Simulation summary

Y3ReB7 (Cmcm, orthorhombic) by r2SCAN → unscreened Drude plasma energy 1.82 eV, smallest eigenvalue of the unscreened plasma frequency tensor 1.51 eV, lowest-energy plasmon 18.87 eV, solar-weighted absorptance of an optically thick sample 57 %, luminous transmittance of a 10 nm thick film 33 %, spectral extent of optical hyperbolicity 0.00 eV
Cs3KAg2Sb2 (Pm, monoclinic) by r2SCAN+rVV10 → electron effective mass mn* (density of states) 0.71 m_0, effective conduction band density of states (300 K) 1.5e+19 per cm³, energy separation to the next conduction band 0.38 eV, mh* 2.8 m_0, hole density-of-states effective mass 3.0 m_0, VB effective density of states at 300 K 1.3e+20 per cm³
PrNiB4 (I4/mmm, tetragonal) by r2SCAN → formation energy from the elements -0.6 eV/atom
Hf3TiSb2 (Immm, orthorhombic) by r2SCAN → Drude plasma frequency 2.44 eV, rms Fermi velocity ⟨v_F²⟩^(1/2) 3.75 ×10⁵ m/s, ρλ 33.6 ×10⁻¹⁶ Ω m², smallest intraband plasma frequency 2.36 eV, Drude plasma energy (maximum over directions) 2.49 eV, resistivity × MFP along the best axis 32.1 ×10⁻¹⁶ Ω m²
Sc4CoNi2Rh (R-3m, rhombohedral) by r2SCAN → 3d orbital population per Sc atom (occupied states) 1.9, EF-referenced center of mass of the occupied Sc 3d partial DOS -2.24 eV, 3d orbital population per Co atom (occupied states) 7.9, EF-referenced center of mass of the occupied Co 3d partial DOS -2.13 eV, 3d orbital population per Ni atom (occupied states) 8.8, EF-referenced center of mass of the occupied Ni 3d partial DOS -2.35 eV
Cs2TlGdF6 (Fm-3m, cubic) by r2SCAN → NN Gd–F separation 2.21 Å, NN Tl–F separation 2.65 Å, NN Cs–F separation 3.45 Å
Ti4Ta2Si3C3 (C2/c, monoclinic) by r2SCAN → D(EF) with spin-orbit interaction 0.35 per eV per atom, cohesive energy including spin-orbit coupling 6.66 eV/atom
Rb2MgPu3O12 (R-3m, rhombohedral) by r2SCAN shifted to the HSE06 gap → refractive index in the long-wavelength limit 2.11, optical permittivity ε_opt 4.44, refractive index at a wavelength of 589 nm 2.26, birefringence in the long-wavelength limit 0.148, birefringence at 589 nm 0.298, direct absorption onset at α = 1 μm⁻¹ 2.69 eV
K3IF8 (I4/mmm, tetragonal) by r2SCAN shifted to the HSE06 gap → refractive index in the long-wavelength limit 1.61, optical permittivity ε_opt 2.60, refractive index at a wavelength of 589 nm 1.64, birefringence in the long-wavelength limit 0.001, birefringence at 589 nm 0.001, Abbe number (νd) 27
LiAgPuF6 (P-31c, trigonal) by r2SCAN+U → net magnetization 0.4 Bohr magnetons per atom
Hf3RhPd2Ga3 (P-6, hexagonal) by r2SCAN → 400–700 nm absorption cross section per volume of a sphere in water in the small-particle limit 11 μm²/μm³, 700–1350 nm absorption cross section per volume of a sphere in water in the small-particle limit 3.8 μm²/μm³
RbCuAl(PO4)2 (P21/c, monoclinic) by r2SCAN+U → average volume per atom 13 A^3/atom
BaPbF6 (R-3m, rhombohedral) by r2SCAN → K0 54 GPa
RaFe2F7 (P-1) by HSE06 → magnitude of the largest Fe magnetic moment within atomic spheres 4.05 μB, magnitude of the largest F magnetic moment within atomic spheres 0.12 μB
Ca8Sb5Br (I-4, tetragonal) by r2SCAN+rVV10 → hull distance 6 meV atom⁻¹, cohesive energy of the solid 3.73 eV/atom, crystal density 4.01 g/cm3, formation energy per atom including spin-orbit coupling -1.357 eV/atom
La4NiGe3 (Pmm2, orthorhombic) by r2SCAN → 4s orbital population per Ge atom (occupied states) 1.3, EF-referenced center of mass of the occupied Ge 4s partial DOS -8.31 eV, 4p orbital population per Ge atom (occupied states) 2.8, EF-referenced center of mass of the occupied Ge 4p partial DOS -2.32 eV
LaCrO4F (C2/m, monoclinic) by r2SCAN shifted to the HSE06 gap → nb(589 nm) 1.90, refractive index nearly perpendicular to (100) at a wavelength of 589 nm 1.99, refractive index n for 589 nm light polarised at 3° to the c axis 2.01
Ca3PtZn (P21/c, monoclinic) by r2SCAN → formation energy from the elements -0.5 eV/atom
Li3PaZr2Se6 (C2/m, monoclinic) by r2SCAN → NN Li–Se separation 2.68 Å, NN Zr–Se separation 2.73 Å, NN Pa–Se separation 2.84 Å
K2BO2(OH) (Pnma, orthorhombic) by HSE06 → calculated smallest valence-to-conduction band separation at the same k-point 5.30 eV, calculated energy gap including spin-orbit interaction 5.30 eV
Hf3Al3C (Fd-3m) by r2SCAN → wavelength at the reflectance minimum 630 nm, dip reflectance 45 %
Na3Np3PuS8 (R-3m, rhombohedral) by r2SCAN → NN Pu–S separation 2.75 Å, NN Np–S separation 2.79 Å, NN Na–S separation 2.94 Å
Ba2Ag6ZnGa (R-3m, rhombohedral) by r2SCAN → Drude plasma frequency 3.44 eV, rms Fermi velocity ⟨v_F²⟩^(1/2) 4.93 ×10⁵ m/s, ρλ 21.8 ×10⁻¹⁶ Ω m², smallest intraband plasma frequency 3.27 eV, Drude plasma energy (maximum over directions) 3.52 eV, resistivity × MFP along the best axis 21.0 ×10⁻¹⁶ Ω m²
Ru2RhPt (P4mm, tetragonal) by r2SCAN → interband part of Im ε(ω) at a photon energy of 3 eV 20, interband part of Im ε(ω) at a photon energy of 5 eV 4.6